{"compound": "BN", "space_group": "Fmm2, no. 42", "system": "+2% biaxial strain in the (010) plane, other dimensions held", "method": "DD-PBE0", "calculated band gap [eV]": 5.11, "measured": "unstrained BN (phase not stated): band gap 6.4 eV (300 K, indirect)"}
{"compound": "Nb2VAu9", "space_group": "P-3m1, no. 164", "method": "HSE", "calculated band gap [eV]": 0.00}